Calculated properties

crystal & symmetry & measured & method & remark & result \\
\hline
Mo4RhPt2Ni & Amm2 & - & MACE-MPA-0 (machine-learned potential) & - & shear modulus (Hill average) 92.77 GPa; Young's modulus (Hill average) 248.0 GPa; Poisson's ratio (Hill average) 0.337; longitudinal speed of sound in a polycrystal 5.337 km/s; transverse speed of sound in a polycrystal 2.649 km/s; elastic Debye temperature 361.4 K \\
SnCd$_{2}$Pb$_{2}$Se$_{5}$ & C2/m, no. 12 & - & MACE-MPA-0 (machine-learned potential) & - & shear modulus (Hill average) 20.03 GPa; Young's modulus (Hill average) 52.69 GPa; Poisson's ratio (Hill average) 0.315; longitudinal speed of sound in a polycrystal 3.231 km/s; transverse speed of sound in a polycrystal 1.678 km/s; elastic Debye temperature 186.6 K \\
rocksalt LiH & - & shear modulus 35.6 GPa (polycrystal, 298 K, 7Li isotope, ultrasound), Young's modulus 78.1 GPa (polycrystal, 298 K, 6Li isotope, ultrasound), C11 67.5 GPa (NaCl type, single crystal, 298 K, 7Li isotope, ultrasonic), C12 14.8 GPa (NaCl type, single crystal, 298 K, 7Li isotope, ultrasonic), C44 46.04 GPa (single crystal, 298 K, natural Li isotopes, adiabatic) & AM05 & - & shear modulus (Hill average) 45.53 GPa; Young's modulus (Hill average) 96.50 GPa; elastic constant C11 88.58 GPa; elastic constant C12 10.50 GPa; elastic constant C44 50.46 GPa \\
K2ThF6 & P-62m & - & DFT (r2SCAN) & - & shear modulus (Hill average) 21.95 GPa; Young's modulus (Hill average) 57.41 GPa; elastic constant C11 73.51 GPa; elastic constant C12 37.58 GPa; elastic constant C13 24.73 GPa \\
Ba2ULi2S5 & C2/m & - & PET-OMat-S+D3(BJ) (machine-learned potential) & - & shear modulus (Hill average) 26.17 GPa; Young's modulus (Hill average) 65.69 GPa; Poisson's ratio (Hill average) 0.255; longitudinal speed of sound in a polycrystal 4.051 km/s; transverse speed of sound in a polycrystal 2.323 km/s; elastic Debye temperature 268.2 K \\
Pd$_{3}$Sb$_{2}$ & Ibam, no. 72 & - & MACE-MPA-0 (machine-learned potential) & - & shear modulus (Hill average) 23.96 GPa; Young's modulus (Hill average) 66.57 GPa; Poisson's ratio (Hill average) 0.390; longitudinal speed of sound in a polycrystal 3.705 km/s; transverse speed of sound in a polycrystal 1.576 km/s; elastic Debye temperature 197.5 K \\
Au$_{2}$Pt$_{4}$Se$_{3}$S$_{3}$ & P3m1, no. 156 & - & MACE-MPA-0 (machine-learned potential) & - & shear modulus (Hill average) 11.21 GPa; Young's modulus (Hill average) 31.99 GPa; elastic constant C11 133.2 GPa; elastic constant C12 65.89 GPa; elastic constant C13 55.09 GPa; elastic constant C33 75.61 GPa \\
Hg$_{2}$Cd$_{3}$Te$_{5}$ & Imm2, no. 44 & - & Stillinger-Weber (force field) & - & shear modulus (Hill average) 17.57 GPa; Young's modulus (Hill average) 46.32 GPa; Poisson's ratio (Hill average) 0.318; longitudinal speed of sound in a polycrystal 3.125 km/s; transverse speed of sound in a polycrystal 1.613 km/s; elastic Debye temperature 166.2 K \\
VSr$_{3}$N$_{3}$ & Cmcm, no. 63 & - & MACE-MPA-0 (machine-learned potential) & - & shear modulus (Hill average) 36.82 GPa; Young's modulus (Hill average) 93.70 GPa; Poisson's ratio (Hill average) 0.272; longitudinal speed of sound in a polycrystal 5.117 km/s; transverse speed of sound in a polycrystal 2.863 km/s; elastic Debye temperature 356.9 K \\
C$_{4}$H$_{4}$As$_{8}$ & P2$_{1}$/c, no. 14 & - & SevenNet-l3i5+D3(BJ) (machine-learned potential) & doubtful: it relaxed to a cell whose proportions differ from the given one's by over 8% & shear modulus (Hill average) 8.95 GPa; Young's modulus (Hill average) 23.98 GPa; Poisson's ratio (Hill average) 0.339 \\
ReCoY$_{2}$CSi$_{2}$ & Cm, no. 8 & - & PET-OMat-S (machine-learned potential) & - & shear modulus (Hill average) 69.80 GPa; Young's modulus (Hill average) 177.0 GPa; Poisson's ratio (Hill average) 0.268; longitudinal speed of sound in a polycrystal 5.574 km/s; transverse speed of sound in a polycrystal 3.139 km/s; elastic Debye temperature 408.9 K \\
Ni$_{12}$PdFe$_{3}$ & P4/mmm, no. 123 & - & EAM (force field) & - & shear modulus (Hill average) 67.65 GPa; Young's modulus (Hill average) 177.8 GPa; elastic constant C11 208.6 GPa; elastic constant C12 135.4 GPa; elastic constant C13 137.9 GPa; elastic constant C33 193.3 GPa \\
Cu$_{2}$CoMgB & P4/mmm, no. 123 & - & PET-OMat-S (machine-learned potential) & - & shear modulus (Hill average) 53.76 GPa; Young's modulus (Hill average) 141.9 GPa; elastic constant C11 275.4 GPa; elastic constant C12 54.40 GPa; elastic constant C13 54.54 GPa; elastic constant C33 301.4 GPa \\
Pb$_{2}$SrBaS$_{4}$ & P2/m, no. 10 & - & PET-MAD-S 1.6 (machine-learned potential) & - & shear modulus (Hill average) 29.77 GPa; Young's modulus (Hill average) 74.61 GPa; Poisson's ratio (Hill average) 0.253; longitudinal speed of sound in a polycrystal 4.021 km/s; transverse speed of sound in a polycrystal 2.311 km/s; elastic Debye temperature 249.9 K \\
TaLiS$_{3}$ & Pnma, no. 62 & - & MACE-MPA-0+D3(BJ) (machine-learned potential) & - & shear modulus (Hill average) 34.08 GPa; Young's modulus (Hill average) 83.32 GPa; Poisson's ratio (Hill average) 0.222; longitudinal speed of sound in a polycrystal 4.267 km/s; transverse speed of sound in a polycrystal 2.549 km/s; elastic Debye temperature 320.6 K \\
Sn$_{3}$GaPd$_{2}$Ca$_{2}$ & Cm, no. 8 & - & PET-OMat-S (machine-learned potential) & - & shear modulus (Hill average) 23.42 GPa; Young's modulus (Hill average) 61.63 GPa; Poisson's ratio (Hill average) 0.316; longitudinal speed of sound in a polycrystal 3.638 km/s; transverse speed of sound in a polycrystal 1.887 km/s; elastic Debye temperature 222.1 K \\
Sr$_{2}$Ca$_{2}$AsBiO & I4mm, no. 107 & - & SevenNet-0+D3(BJ) (machine-learned potential) & - & shear modulus (Hill average) 18.51 GPa; Young's modulus (Hill average) 48.66 GPa; elastic constant C11 78.49 GPa; elastic constant C12 34.73 GPa; elastic constant C13 30.96 GPa; elastic constant C33 52.36 GPa \\
K5CuAs2 & R-3m & - & MACE-MPA-0 (machine-learned potential) & - & shear modulus (Hill average) 5.93 GPa; Young's modulus (Hill average) 15.66 GPa; elastic constant C11 25.97 GPa; elastic constant C12 11.67 GPa; elastic constant C13 4.36 GPa; elastic constant C33 38.99 GPa \\
Ag$_{2}$PdMg$_{4}$ & R$\bar{3}$m, no. 166 & - & PET-OMat-S (machine-learned potential) & - & shear modulus (Hill average) 23.24 GPa; Young's modulus (Hill average) 61.34 GPa; elastic constant C11 89.83 GPa; elastic constant C12 47.60 GPa; elastic constant C13 37.01 GPa; elastic constant C33 88.10 GPa \\
AlSH & P-6m2 & - & PET-OMAD-S (machine-learned potential) & - & shear modulus (Hill average) 12.50 GPa; Young's modulus (Hill average) 35.94 GPa; elastic constant C11 148.0 GPa; elastic constant C12 144.9 GPa; elastic constant C13 24.34 GPa; elastic constant C33 191.6 GPa \\
CrAs$_{2}$ & P$\bar{6}$m2, no. 187 & - & DFT (r2SCAN) & - & shear modulus (Hill average) 51.61 GPa; Young's modulus (Hill average) 133.5 GPa; elastic constant C11 141.0 GPa; elastic constant C12 81.20 GPa; elastic constant C13 61.55 GPa; elastic constant C33 318.8 GPa \\
InBa$_{3}$O & Pm$\bar{3}$m, no. 221 & - & MACE-MPA-0 (machine-learned potential) & - & shear modulus (Hill average) 18.65 GPa; Young's modulus (Hill average) 46.74 GPa; elastic constant C11 53.19 GPa; elastic constant C12 20.77 GPa; elastic constant C44 20.48 GPa; Poisson's ratio (Hill average) 0.253 \\
Ni4Ge & P-1 & - & PET-OMat-S (machine-learned potential) & - & shear modulus (Hill average) 57.55 GPa; Young's modulus (Hill average) 156.5 GPa; Poisson's ratio (Hill average) 0.360; longitudinal speed of sound in a polycrystal 5.391 km/s; transverse speed of sound in a polycrystal 2.523 km/s; elastic Debye temperature 376.9 K \\
IrBa$_{4}$S$_{6}$ & R$\bar{3}$c, no. 167 & - & MACE-MPA-0 (machine-learned potential) & - & shear modulus (Hill average) 20.18 GPa; Young's modulus (Hill average) 50.97 GPa; elastic constant C11 60.24 GPa; elastic constant C12 21.71 GPa; elastic constant C13 19.80 GPa; elastic constant C33 81.05 GPa \\